perovskite SrZrO₃:Ga,F (1 Ga_Zr + 1 F_O per 8 f.u.), lowest arrangement found, stress-free, space group P1, pseudocubic axes a ≤ b ≤ c by LDA (remark: the same calculation in r2SCAN+rVV10 missed its lab check; the cell is polar, so this may be a frozen ferroelectric's response) -> frequency of the soft mode polarized along a 228 cm-1, ω_soft (E ∥ b) 211 cm-1, ω_soft (E ∥ c) 198 cm-1, a-axis soft-mode contribution normalized to the a-axis ionic dielectric constant 0.10, soft-mode fraction of the ionic dielectric tensor component ε_ion,bb 0.09, ratio of the soft-mode dielectric strength to the ionic permittivity along c 0.07